DFT results

AgAl2AsSe2 [I-4m2, #119] was studied in BEEF-vdW, where its elastic constant C33 equals 76.44 GPa, its elastic constant C44 equals 20.46 GPa, its Poisson's ratio (Hill average) equals 0.328, its longitudinal speed of sound in a polycrystal equals 4.311 km/s, its transverse speed of sound in a polycrystal equals 2.183 km/s and its elastic Debye temperature equals 248.5 K.
Within rVV10, Ti3PtSe8 [P-3m1] is found to have an elastic constant C33 of 42.39 GPa, an elastic constant C44 of 13.85 GPa and a Poisson's ratio (Hill average) of 0.264.